DFT results

When YCo2Al10 (Cmcm) is calculated with r2SCAN, the elastic constant (C44) is 74.6 GPa, the elastic constant (C55) is 83.4 GPa and the elastic constant (C66) is 74.4 GPa.
We ran r2SCAN on Ti₈C₂N (C2/m, monoclinic) and found that its interband ε2 (3 eV) is 13 and its interband ε2 (5 eV) is 7.6.
We ran r2SCAN on Sc₂Pt₂In₃Ge (Cm, monoclinic) and found that its states at Fermi level with spin-orbit coupling is 0.24 per eV per atom.
When FeCo₅ (C2/m, monoclinic) is calculated with r2SCAN, the plasma frequency is 6.99 eV, the rms Fermi velocity is 5.46 ×10⁵ m/s, the resistivity times mean free path is 7.18 ×10⁻¹⁶ Ω m², the lowest plasma frequency is 6.77 eV, the highest plasma frequency is 7.13 eV and the resistivity times mean free path along best axis is 6.72 ×10⁻¹⁶ Ω m².